## TiN(001)/m-HfO2(010)/TiN(001) stack with an interstitial H, 3.1 Å inside the electrode from interface 1, 9.4×10¹³ per cm²
HSE06 results
remark: one site in one model
Bader charge of the H atom: -0.38 e

## ordered Hf0.5Zr0.5O2 (P21), interstitial H, an ordered alloy
r²SCAN results
Bader charge of the H atom (defect charge +1): 0.57 e
Bader charge of the H atom (defect charge -1): -0.54 e

## interstitial H in a stack of monoclinic HfO2(010) sandwiched between Mo(110) electrodes, 3.2 Å inside the electrode from interface 1, 9.4×10¹³ per cm²
LAK results
remark: one site in one model
Bader charge of the H atom: -0.63 e

## interstitial H in a stack of amorphous Al2O3 between W(110) electrodes with 6.2 more O per nm², 3.8 Å inside the electrode from interface 1, 8.8×10¹³ per cm²
HSE06 results
remark: one site in one model
Bader charge of the H atom: -0.57 e

## Pb2ZrTiO6 (R3m), H on O's site, on the 9b site with 1 Ti + 1 Zr neighbours at a mean 2.05 Å
r²SCAN results
Bader charge of the H atom (defect charge +1): -0.61 e
Bader charge of the H atom (defect charge -1): -0.62 e

## ordered Ga0.125Al0.875N (Cm), H atom occupying a N lattice site, an ordered alloy, on the 4b site with 3 Al + 1 Ga neighbours at a mean 1.90 Å
r²SCAN results
Bader charge of the H atom (defect charge +2): -0.78 e
Bader charge of the H atom (defect charge 0): -0.93 e
Bader charge of the H atom (defect charge -1): -1.17 e

## zinc oxide, interstitial H
r²SCAN results
Bader charge of the H atom (defect charge +1): 0.53 e

## gallium phosphide, H atom occupying a P lattice site
r²SCAN results
Bader charge of the H atom (defect charge +2): -0.43 e
Bader charge of the H atom (defect charge 0): -0.41 e
Bader charge of the H atom (defect charge -1): -0.39 e
Bader charge of the H atom (defect charge -2): -0.38 e